Computed values

Crystal  System  Functional  Remark  Result
amorphous InGaZnO_x (In/Ga/Zn molar ratio 10/1/1)  O atom (bonded to 4 In; 3.07 Å from the defect) at interstitial H (charge -1; as H on metal; nearest metals In at 1.8 Å, In at 2.1 Å, In at 2.9 Å, In at 2.9 Å and In at 3.2 Å)  r2SCAN  not checked against measurements; a learned potential made the glass; usually not the lowest form at this charge; without the cell's charged background, about 0.2 eV higher per unit of positive charge; with the core hole its sign may differ  O 1s binding energy shift in the initial-state approximation, relative to the O mean in the pristine film 0.30 eV; O 1s binding energy shift in the initial-state approximation, relative to the same atom without the defect 0.43 eV
sulfur impurity at the Σ5 (310)[001] symmetric tilt boundary in fcc rhodium  interstitial, 4.38 solute atoms per nm²  LAK + Landauer transport  the same calculation in r2SCAN missed its lab check on pure metals' clean boundaries; the solute changed the boundary's structure; may not be converged  solute-induced increase in specific grain boundary resistance 0.148 fΩ m²; RA product 0.650 fΩ m²; mean electron reflection probability 60.8 %; Landauer conductance per unit area 0.9349 ×10¹⁵ S/m²
clean Co(0001) surface  surface Co atom (bonded to H and 9 Co; level with the adsorbate-free surface's top heavy atom; one of 4 alike) beside reacted SiH3(NiPr2) (split into C6H15NSi (on Co) and 2 × H (on Co)), coverage 1.19 per nm²  PBEsol ΔSCF on r2SCAN+rVV10 geometries  its lab check passed, but had no case like this; other products may be lower; about the mean of a spin-split line  cobalt 2p3/2 core-electron binding energy shift (ΔCEBE) from the same level in the substrate -0.12 eV
gas-phase dissociative electron attachment e⁻ + AlH2(OtBu) → AlH(OtBu) + H⁻  -  PBE0-D3(BJ)//ωB97X-D3(BJ)  not checked against measurements  0 K thermochemical limit for the reaction 2.77 eV
reaction HCl + SiF₃(NHSiH₃) → SiF₃Cl + SiH₃(NH₂) in aqueous solution  undissociated molecules at 1 mol/L in pure water, no explicit solvent  LC-ωPBE-D3(BJ)/SMD//B3LYP-D4  checked against only a few measurements  reaction free energy at 25 °C 4.1 kJ mol⁻¹
CoI₂⁻(g) → CoI⁻(g) + I(g)  -  ωB97M-V//ωB97X-D3(BJ)  not checked against measurements; a ground state's spin is unsure  ΔE of dissociation at 0 K 4.22 eV
Co₂(CO)₈(s) → Co₂(CO)₈(g)  molecular crystal, space group P21/m, 4 formula units per primitive cell  rev-vdW-DF2  this method missed its lab check on differences between like compounds; this functional's sublimation energies depend on the pseudopotentials  sublimation energy at 0 K without ZPE 86.0 kJ mol⁻¹; ΔH_sub(298 K) 81.1 kJ mol⁻¹; ΔE (crystal → unrelaxed gas-phase molecules) 89.4 kJ mol⁻¹; ΔE_relax (isolated molecule, crystal geometry → optimized geometry) -3.3 kJ mol⁻¹
4H-SiC(0001) surface whose top silicon atoms each carry one chemisorbed OH  O atom (bonded to C and Hf; accepting an H bond from O; one of 4 alike) of intact adsorbed Hf(OMe)4, coverage 1.02 per nm²  r2SCAN on r2SCAN+rVV10 geometries  an idealized termination  O Bader charge (ground state) -1.21 e; Bader charge of O with the core hole (hole charge included) -0.71 e; number of electrons gained by the adsorbate on core-hole formation from Bader analysis, which overestimates the charge transfer 0.14; range of initial-state O 1s core-level shifts among like atoms (max − min) 0.44 eV